DFT results

Q: What does r2SCAN give for the (011) surface plane of Pd6ZrMg5 [Immm, #71] (terminated by a half-occupied layer of Mg over Pd, Mg, Pd, Mg, Pd and Zr)?
A: The electron work function is 3.60 eV.

Task: estimate the r2SCAN result for the (100) surface plane of AgPt5Si [P4/mmm, #123] (terminated by a half-occupied layer of Pt2Ag over Pt3Si).
Answer: electron work function 4.70 eV

Task: estimate the r2SCAN result for the (10-11) surface plane of Zn7Ta6 [R-3m, #166] (terminated by a half-occupied layer of Ta over Ta and Zn).
Answer: electron work function 4.08 eV

Task: estimate the r²SCAN+rVV10 result for the (100) surface plane of inverse perovskite PbBa3O (terminated by BaPb over Ba2O).
Answer: electron work function 2.96 eV

Q: What does r2SCAN give for the (10-10) surface plane of four-layer hexagonal barium ruthenate (terminated by Ba2O2 over 2 O)?
A: The electron work function is 2.12 eV.

Task: estimate the r2SCAN result for the (10-11) surface plane of Ti8CN4 [R-3m, #166] (terminated by 4 Ti over CN2).
Answer: electron work function 4.71 eV

Q: What does r2SCAN give for the (100) surface plane of Nb8BaO14 [Pbam, #55] (terminated by 3 O over O)?
A: The electron work function is 5.07 eV.

Task: estimate the r2SCAN result for the (001) surface plane of Al10Co2Y [Cmcm, #63] (terminated by a half-occupied layer of Al over YAl4).
Answer: electron work function 4.04 eV

Q: What does r2SCAN give for the (10-10) surface plane of MnNbGe [P-62m, #189] (terminated by Mn over Ge)?
A: The electron work function is 3.99 eV.

Task: estimate the r2SCAN result for the (001) surface plane of AlCoFe2 [Immm, #71] (terminated by CoAl over Fe).
Answer: electron work function 4.71 eV

Task: estimate the r2SCAN result for the (010) surface plane of Fe5B2 [Cmmm, #65] (terminated by Fe over Fe and Fe).
Answer: electron work function 3.73 eV

Q: What does r2SCAN give for the (110) surface plane of Pt8Co [I4/mmm, #139] (terminated by 3 Pt over CoPt2)?
A: The electron work function is 5.62 eV.

Task: estimate the r2SCAN result for the (100) surface plane of GaAuV [P4/nmm, #129] (terminated by GaAuV over GaAuV).
Answer: electron work function 4.02 eV

Q: What does r2SCAN give for the (110) surface plane of Pt7Mn [Fm-3m, #225] (terminated by 4 Pt over MnPt3)?
A: The electron work function is 5.13 eV.

Task: estimate the r2SCAN result for the (001) surface plane of InCa2 [Pnma, #62] (terminated by Ca over In).
Answer: electron work function 2.66 eV

Q: What does r2SCAN give for the (110) surface plane of C15 Mg2La [Fd-3m, #227] (terminated by a half-occupied layer of Mg over LaMg)?
A: The electron work function is 3.47 eV.

Task: estimate the r2SCAN result for the (001) surface plane of VSrN2 [P2_1/c, #14] (terminated by Sr over N).
Answer: electron work function 2.58 eV

Task: estimate the r2SCAN result for the (011) surface plane of SnCuSbS4 [Imma, #74] (terminated by Sn over Cu).
Answer: electron work function 4.07 eV

Task: estimate the r2SCAN result for the (101) surface plane of platinum monoboride (PtB) [I4/mmm, #139] (terminated by Pt over B).
Answer: electron work function 4.86 eV

Task: estimate the r2SCAN result for the (001) surface plane of Pt4Si [P4/nmm, #129] (terminated by 2 Pt over 2 Pt and Si).
Answer: electron work function 5.84 eV

Task: estimate the r2SCAN result for the (010) surface plane of Zr3YN4 [Cmmm, #65] (terminated by YZrN2 over Zr2N2).
Answer: electron work function 1.55 eV

Q: What does r2SCAN give for the (0001) surface plane of CrV3Nb2 [R-3m, #166] (terminated by 3 V over Nb)?
A: The electron work function is 4.49 eV.

Q: What does r2SCAN give for the (11-21) surface of Pr2Zn6Ge3 [P-62m] (ending in half a plane of Zn over 4 Zn)?
A: The electron work function is 4.00 eV.

Task: estimate the r2SCAN result for the (001) surface plane of Au2PtIrLa4 [P2/m, #10] (terminated by 2 La over IrPt).
Answer: electron work function 2.75 eV